vdW-DF-cx predicts that a two-dimensional (2D) nanosheet of VSnSe₄ has a work function φ of 5.5 eV.

PBEsol gives a two-dimensional (2D) nanosheet of TaMoS₄ (-1.6% biaxial strain in its plane) a work function φ of 6.0 eV.

WC gives a sheet of TiSn2S3Se3 (+1% uniaxial strain along a shortest lattice vector) (remark: doubtful) a work function φ of 6.0 eV.

PBE gives a two-dimensional (2D) nanosheet of tantalum disulfide (+1.5% biaxial strain in its plane) a work function φ of 6.0 eV.

LDA gives a two-dimensional (2D) nanosheet of TaSnSe₄ a work function φ of 5.7 eV.

WC predicts that a sheet of Nb3Se4 has a work function φ of 5.2 eV.

HSE06 predicts that a two-dimensional (2D) nanosheet of TeMoO₆ (remark: doubtful: this k-mesh is coarse for a metal) has a work function φ of 9.1 eV.

HSEsol predicts that a two-dimensional (2D) nanosheet of WMoS₆ (remark: doubtful: this k-mesh is coarse for a metal) has a work function φ of 5.7 eV.

RPBE predicts that a sheet of CdCu3O4 (remark: doubtful) has a work function φ of 4.9 eV.

PBEsol gives a sheet of VTaAs2Br2 (+1% biaxial strain in its plane) (remark: doubtful) a work function φ of 4.0 eV.

PBE predicts that a two-dimensional (2D) nanosheet of Mo₂GeO₂ has a work function φ of 4.7 eV.

HSE06 predicts that a sheet of Mn2SeTe (remark: doubtful: this k-mesh is coarse for a metal) has a work function φ of 4.7 eV.

r2SCAN predicts that a two-dimensional (2D) nanosheet of NbSSe (remark: doubtful) has a work function φ of 6.0 eV.

PBEsol predicts that a sheet of GaSbSTe2 (remark: doubtful) has a work function φ of 4.4 eV.

PBEsol gives a two-dimensional (2D) nanosheet of WMoTe₄ (+2% biaxial strain in its plane) a work function φ of 4.6 eV.

r2SCAN+rVV10 predicts that a two-dimensional (2D) nanosheet of NbMoSe₂Te₂ (-3% biaxial strain in its plane) (remark: doubtful) has a work function φ of 5.1 eV.

PBE predicts that a two-dimensional (2D) nanosheet of HfVSe₄ has a work function φ of 5.3 eV.

PBE gives a two-dimensional (2D) nanosheet of NbWS₂Se₂ (-0.8% biaxial strain in its plane) (remark: doubtful) a work function φ of 5.4 eV.

r2SCAN predicts that a two-dimensional (2D) nanosheet of MoReS₄ has a work function φ of 4.6 eV.

PBEsol gives a two-dimensional (2D) nanosheet of LiGaSSe (remark: doubtful) a work function φ of 5.9 eV.

PBEsol gives a two-dimensional (2D) nanosheet of NbWTe₄ a work function φ of 5.0 eV.

PBE gives a two-dimensional (2D) nanosheet of HfZrTi₂Se₈ (remark: doubtful) a work function φ of 5.2 eV.

PBEsol predicts that a two-dimensional (2D) nanosheet of NiOCl has a work function φ of 6.0 eV.

r2SCAN+D3(BJ) gives a two-dimensional (2D) nanosheet of lanthanum dibromide a work function φ of 4.0 eV.